Calculated properties

When one N2 molecule in vitreous Al2O3 (at the migration bottleneck of one glass model, centred 1.65 Å from the nearest atom before gas insertion, tightest contact 1.89 Å from guest N to host Al) is calculated with PBE0-D3(BJ) on r²SCAN+rVV10 geometries (remark: not checked against measurements; a learned potential made the glass; bonds of the glass change; for the intact gas, which may also react with the glass; the gas only turns or shifts at the saddle; the gas is partly an ion, which semilocal DFT favours; a lower path may be missing), the barrier to permeation (highest point of the easiest path through the glass, relative to the free gas) is 5.56 eV and the barrier to diffusion (highest point of the easiest path through the glass, relative to the lowest site) is 4.95 eV.
When one He atom in vitreous HfO2 (one cell's bottleneck, 5 Hf/5 O ring, center 0.93 Å from nearest undisplaced glass atom, min. contact He–Hf 1.95 Å) is calculated with r²SCAN+rVV10 (remark: not checked against measurements; a learned potential made the glass; bonds of the glass change), the barrier to permeation (highest point of the easiest path through the glass, relative to the free gas) is 1.27 eV, the barrier to diffusion (highest point of the easiest path through the glass, relative to the lowest site) is 1.05 eV and the zero-point correction to the barrier to permeation is 0.07 eV.
We ran rev-vdW-DF2 on r²SCAN+rVV10 geometries on one He atom in fluorosilicate glass (SiOF) with 7 atomic percent fluorine (model composition Si36F8O68) (passing through a ring of 7 Si and 7 O at one periodic cell's bottleneck, centred 2.1 Å from the nearest atom of the undisturbed structure, closest contact 2.37 Å between He of the gas and O of the glass) (remark: not checked against measurements; the glass is a bond-switching model) and found that its barrier to permeation (highest point of the easiest path through the glass, relative to the free gas) is 0.19 eV and its barrier to diffusion (highest point of the easiest path through the glass, relative to the lowest site) is 0.25 eV.
We ran r²SCAN on r²SCAN+rVV10 geometries on one NH3 molecule in amorphous sp²-bonded BN (at one cell's bottleneck, in a ring of 8 B and 8 N atoms, centred 2.24 Å from the nearest atom of the undisturbed glass, closest contact H to N 2.07 Å) (remark: not checked against measurements; the glass is a bond-switching model; for the intact gas, which may also react with the glass; a lower path may be missing) and found that its barrier to permeation (highest point of the easiest path through the glass, relative to the free gas) is 1.71 eV and its barrier to diffusion (highest point of the easiest path through the glass, relative to the lowest site) is 2.60 eV.
When one HCl molecule in hydrogenated amorphous SiCN with 21 atomic percent hydrogen (simulated as Si46N32C26H28) is calculated with PBE0-D3(BJ) on r²SCAN+rVV10 geometries (remark: not checked against measurements; the glass is a bond-switching model; for the intact gas, which may also react with the glass; may be too low, as a cell with no path isn't counted), the barrier to permeation (highest point of the easiest path through the glass, relative to the free gas, median from one cell) is 0.74 eV.
When one H2O molecule in hydrogenated amorphous silicon nitride (SiN:H) with 20% H (modelled as Si44N62H26) (at one cell's bottleneck, centred 0.62 Å from the nearest atom of the undisturbed glass, closest contact H to H 1.40 Å) is calculated with PBE0-D3(BJ) on r²SCAN+rVV10 geometries (remark: not checked against measurements; the glass is a bond-switching model; for the intact gas, which may also react with the glass), the barrier to permeation (highest point of the easiest path through the glass, relative to the free gas) is 1.67 eV and the barrier to diffusion (highest point of the easiest path through the glass, relative to the lowest site) is 2.32 eV.
When one CH4 molecule in hydrogenated amorphous SiCN with 39 atomic percent hydrogen (simulated as Si36N22C28H54) (passing through a ring of 13 Si, 10 C and 3 N at one cell's bottleneck, centered 1.67 Å from the nearest atom of the glass before gas insertion, closest approach H to H 1.75 Å) is calculated with PBE0-D3(BJ) on r²SCAN+rVV10 geometries (remark: not checked against measurements; the glass is a bond-switching model), the barrier to permeation (highest point of the easiest path through the glass, relative to the free gas) is 0.70 eV and the barrier to diffusion (highest point of the easiest path through the glass, relative to the lowest site) is 1.00 eV.
We ran r²SCAN on r²SCAN+rVV10 geometries on one NH3 molecule in vitreous Si4O5N2 (at one cell's bottleneck, in a ring of 7 Si, 2 N and 5 O atoms, centred 1.79 Å from the nearest atom of the undisturbed glass, closest contact N to Si 1.80 Å) (remark: not checked against measurements; a learned potential made the glass; bonds of the glass change) and found that its barrier to permeation (highest point of the easiest path through the glass, relative to the free gas) is 1.30 eV and its barrier to diffusion (highest point of the easiest path through the glass, relative to the lowest site) is 2.10 eV.
We ran rev-vdW-DF2 on r²SCAN+rVV10 geometries on one H2 molecule in amorphous SiC:H with a hydrogen content of 42 at.% (simulation cell Si40C44H60) (at one supercell's bottleneck, with a closest H–H contact of 1.76 Å and its centre 1.23 Å from the nearest atom of the empty host) (remark: not checked against measurements; the glass is a bond-switching model) and found that its barrier to permeation (highest point of the easiest path through the glass, relative to the free gas) is 0.39 eV and its barrier to diffusion (highest point of the easiest path through the glass, relative to the lowest site) is 0.51 eV.
We ran rev-vdW-DF2 on r²SCAN+rVV10 geometries on one Ne atom in amorphous SiOCN with 11% H (modelled as Si40O40N18C10H14) (remark: not checked against measurements; the glass is a bond-switching model; in some cells the top is approximate, as no saddle converged) and found that its barrier to permeation (highest point of the easiest path through the glass, relative to the free gas, median over 5 cells) is 0.43 eV and its barrier to diffusion (highest point of the easiest path through the glass, relative to the lowest site, median over 5 cells) is 0.54 eV.
We ran r²SCAN+rVV10 on one NO molecule in hydrogenated amorphous carbon with 36 atomic percent hydrogen (simulated as C96H54) (at the migration bottleneck of one glass model, centred 1.56 Å from the nearest atom before gas insertion, tightest contact 1.91 Å from guest N to host H) (remark: not checked against measurements; the glass is a bond-switching model; the search can miss sites where the gas takes an electron or reacts; the gas reacts beyond the saddle) and found that its barrier to permeation (highest point of the easiest path through the glass, relative to the free gas) is 1.21 eV, its barrier to diffusion (highest point of the easiest path through the glass, relative to the lowest site) is 1.34 eV and its zero-point correction to the barrier to permeation is 0.05 eV.
When one HCl molecule in low-k organosilicate glass (SiCOH) with a 2:3 CH3:Si ratio (Si27C18O45H54 supercell) (at the migration bottleneck of one glass model, centred 1.64 Å from the nearest atom before gas insertion, tightest contact 1.78 Å from guest H to host O) is calculated with rev-vdW-DF2 on r²SCAN+rVV10 geometries (remark: not checked against measurements; the glass is a bond-switching model; what the saddle joins is unconfirmed; one of the path's saddles is unconfirmed, so the barrier may be too low; a lower path may be missing; the top is approximate, as no saddle converged), the barrier to permeation (highest point of the easiest path through the glass, relative to the free gas) is 0.17 eV and the barrier to diffusion (highest point of the easiest path through the glass, relative to the lowest site) is 0.69 eV.
We ran PBE0-D3(BJ) on r²SCAN+rVV10 geometries on one H2O molecule in densified form of amorphous SiO2 (passing through a ring of 10 Si and 10 O at one periodic cell's bottleneck, centred 1.53 Å from the nearest atom of the undisturbed structure, closest contact 1.48 Å between H of the gas and O of the glass) (remark: not checked against measurements; the glass is a bond-switching model; a lower path may be missing) and found that its barrier to permeation (highest point of the easiest path through the glass, relative to the free gas) is 0.90 eV and its barrier to diffusion (highest point of the easiest path through the glass, relative to the lowest site) is 1.44 eV.
When one H2 molecule in vitreous AlN (passing through a ring of 4 Al and 4 N at one periodic cell's bottleneck, centred 1.72 Å from the nearest atom of the undisturbed structure, closest contact 1.65 Å between H of the gas and N of the glass) is calculated with r²SCAN on r²SCAN+rVV10 geometries (remark: not checked against measurements; a learned potential made the glass; for the intact gas, which may also react with the glass), the barrier to permeation (highest point of the easiest path through the glass, relative to the free gas) is 3.01 eV and the barrier to diffusion (highest point of the easiest path through the glass, relative to the lowest site) is 2.24 eV.
We ran PBE0-D3(BJ) on r²SCAN+rVV10 geometries on one H2 molecule in organosilicate glass (SiCOH) with one methyl group to three Si (modelled as Si30C10O55H30) (at one cell's bottleneck, in a ring of 13 Si and 13 O atoms, centred 1.55 Å from the nearest atom of the undisturbed glass, closest contact H to H 2.10 Å) (remark: not checked against measurements; the glass is a bond-switching model) and found that its barrier to permeation (highest point of the easiest path through the glass, relative to the free gas) is 0.19 eV and its barrier to diffusion (highest point of the easiest path through the glass, relative to the lowest site) is 0.32 eV.
We ran rev-vdW-DF2 on r²SCAN+rVV10 geometries on one Ne atom in amorphous Nb2O5 (at one cell's bottleneck, in a ring of 7 Nb and 7 O atoms, centred 1.89 Å from the nearest atom of the undisturbed glass, closest contact Ne to O 2.26 Å) (remark: not checked against measurements; a learned potential made the glass) and found that its barrier to permeation (highest point of the easiest path through the glass, relative to the free gas) is 1.42 eV and its barrier to diffusion (highest point of the easiest path through the glass, relative to the lowest site) is 1.46 eV.
When one Ne atom in vitreous HfSiO4 (one amorphous cell, at its Hf3Si4O7 ring bottleneck, nearest atom 1.46 Å from the center in the gas-free matrix, minimum penetrant–matrix distance Ne–O 2.32 Å) is calculated with r²SCAN+rVV10 (remark: not checked against measurements; a learned potential made the glass; the top is approximate, as no saddle converged), the barrier to permeation (highest point of the easiest path through the glass, relative to the free gas) is 1.19 eV, the barrier to diffusion (highest point of the easiest path through the glass, relative to the lowest site) is 1.37 eV and the zero-point correction to the barrier to permeation is 0.03 eV.
When one CO molecule in borophosphosilicate glass (Si28B6P4O75, B:P:Si = 3:2:14) (at one cell's bottleneck, in a ring of 5 Si, 1 B, 1 P and 7 O atoms, centred 2.26 Å from the nearest atom of the undisturbed glass, closest contact C to B 2.58 Å) is calculated with r²SCAN on r²SCAN+rVV10 geometries (remark: not checked against measurements; the glass is a bond-switching model), the barrier to permeation (highest point of the easiest path through the glass, relative to the free gas) is 0.88 eV and the barrier to diffusion (highest point of the easiest path through the glass, relative to the lowest site) is 0.92 eV.
We ran PBE0-D3(BJ) on r²SCAN+rVV10 geometries on one NH3 molecule in amorphous SiBCN with 8% H (modelled as Si28B24N54C8H10) (remark: not checked against measurements; the glass is a bond-switching model; for the intact gas, which may also react with the glass; in some cells the gas only turns or shifts at the saddle, or the barrier is only a lower bound for its path, or a lower path may be missing, or counted from a lower form of the glass) and found that its barrier to permeation (highest point of the easiest path through the glass, relative to the free gas, median over 5 cells) is 0.51 eV and its barrier to diffusion (highest point of the easiest path through the glass, relative to the lowest site, median over 5 cells) is 2.71 eV.
We ran r²SCAN on r²SCAN+rVV10 geometries on one N2 molecule in amorphous SiO2 (OH/Si = 1/6, modeled as Si36O75H6) (passing through a ring of 10 Si and 10 O at one periodic cell's bottleneck, centred 2.31 Å from the nearest atom of the undisturbed structure, closest contact 2.62 Å between N of the gas and O of the glass) (remark: not checked against measurements; the glass is a bond-switching model; the top is approximate, as no saddle converged) and found that its barrier to permeation (highest point of the easiest path through the glass, relative to the free gas) is 0.62 eV and its barrier to diffusion (highest point of the easiest path through the glass, relative to the lowest site) is 0.71 eV.
We ran r²SCAN on r²SCAN+rVV10 geometries on one triplet O2 molecule in phosphosilicate glass with one P to eight Si (modelled as Si32P4O74) (at one cell's bottleneck, in a ring of 6 Si, 1 P and 7 O atoms, centred 1.99 Å from the nearest atom of the undisturbed glass, closest contact O to O 2.48 Å) (remark: not checked against measurements; the glass is a bond-switching model; the search can miss sites where the gas takes an electron or reacts) and found that its barrier to permeation (highest point of the easiest path through the glass, relative to the free gas) is 1.03 eV and its barrier to diffusion (highest point of the easiest path through the glass, relative to the lowest site) is 1.13 eV.
When one H2O molecule in vitreous Ga2O3 is calculated with PBE0-D3(BJ) on r²SCAN+rVV10 geometries (remark: not checked against measurements; a learned potential made the glass; for the intact gas, which may also react with the glass; may be too low, as a cell with no path isn't counted; in some cells the gas reacts beyond the saddle, or one of the path's saddles is unconfirmed, so the barrier may be too low), the barrier to permeation (highest point of the easiest path through the glass, relative to the free gas, median from one cell) is 2.23 eV.
We ran rev-vdW-DF2 on r²SCAN+rVV10 geometries on one Ar atom in silicon oxycarbide (amorphous, 9 at% C, 0 at% H, model formula Si42C10O64) (passing through a ring of 7 Si and 7 O at one periodic cell's bottleneck, centred 2.26 Å from the nearest atom of the undisturbed structure, closest contact 2.60 Å between Ar of the gas and O of the glass) (remark: not checked against measurements; the glass is a bond-switching model) and found that its barrier to permeation (highest point of the easiest path through the glass, relative to the free gas) is 1.11 eV and its barrier to diffusion (highest point of the easiest path through the glass, relative to the lowest site) is 1.35 eV.
We ran rev-vdW-DF2 on r²SCAN+rVV10 geometries on one H2 molecule in hybrid organosilica glass (SiCOH) with CH2 substituted for one in four bridging oxygens (simulation cell Si32C16O48H32) (passing through a ring of 8 Si, 2 C and 6 O at one cell's bottleneck, centered 1.54 Å from the nearest atom of the glass before gas insertion, closest approach H to H 2.17 Å) (remark: not checked against measurements; the glass is a bond-switching model; the top is approximate, as no saddle converged) and found that its barrier to permeation (highest point of the easiest path through the glass, relative to the free gas) is 0.30 eV and its barrier to diffusion (highest point of the easiest path through the glass, relative to the lowest site) is 0.44 eV.
We ran r²SCAN+rVV10 on one He atom in vitreous InGaZnO4 (in the ring of 1 Ga, 2 In, 1 Zn and 4 O atoms forming one cell's bottleneck, centered 1.52 Å from the closest atom of the undeformed glass, with a closest contact of 2.07 Å between He and O) (remark: not checked against measurements; a learned potential made the glass) and found that its barrier to permeation (highest point of the easiest path through the glass, relative to the free gas) is 1.58 eV, its barrier to diffusion (highest point of the easiest path through the glass, relative to the lowest site) is 1.24 eV and its zero-point correction to the barrier to permeation is 0.08 eV.
We ran PBE0-D3(BJ) on r²SCAN+rVV10 geometries on one NH3 molecule in organosilicate glass (SiCOH) with one methyl group to each Si (modelled as Si22C22O33H66) (at one cell's bottleneck, centred 1.79 Å from the nearest atom of the undisturbed glass, closest contact H to H 2.21 Å) (remark: not checked against measurements; the glass is a bond-switching model; what the saddle joins is unconfirmed; the barrier is only a lower bound for its path; a lower path may be missing) and found that its barrier to permeation (highest point of the easiest path through the glass, relative to the free gas) is 0.03 eV and its barrier to diffusion (highest point of the easiest path through the glass, relative to the lowest site) is 0.48 eV.
When one H2 molecule in vitreous TiO2 is calculated with r²SCAN+rVV10 (remark: not checked against measurements; a learned potential made the glass; for the intact gas, which may also react with the glass; in some cells a lower path may be missing), the barrier to permeation (highest point of the easiest path through the glass, relative to the free gas, median over 5 cells) is 1.44 eV, the barrier to permeation with zero-point energy (highest point of the easiest path through the glass, relative to the free gas, median over 5 cells) is 1.63 eV, the barrier to diffusion (highest point of the easiest path through the glass, relative to the lowest site, median over 5 cells) is 1.30 eV and the barrier to diffusion with zero-point energy (highest point of the easiest path through the glass, relative to the lowest site, median over 5 cells) is 1.38 eV.